First-principles data

When the reaction H2O(g) → OH* + H* (dissociative adsorption; OH goes to the Si adatom and H to the Si rest atom) at an adatom and the nearest rest atom (bare Si and bare Si) on clean Si(111)-2×2 with adatoms (simulation box cross-sectional area: 1.54 nm2) is calculated with r²SCAN+rVV10, the length of the new O-Si bond in the product is 1.64 Å and the length of the new H-Si bond in the product is 1.49 Å.